Calculated properties

Within r²SCAN, Hf2Cd [I4/mmm] (remark: without LO-TO splitting) is found to have a highest Γ-point phonon frequency of 142 cm⁻¹.